Calculated properties

r2SCAN and r2SCAN+rVV10 run on monoclinic InAlSnF₆ in Cm (remark: signs depend on the cell's orientation) finished: purely electronic Pockels coefficient r62 = 0.39 pm/V, purely electronic Pockels coefficient r13 = 0.15 pm/V, purely electronic Pockels coefficient r11 = -1.33 pm/V, purely electronic Pockels coefficient r42 = 0.03 pm/V, purely electronic Pockels coefficient r23 = 0.03 pm/V, purely electronic Pockels coefficient r33 = 0.97 pm/V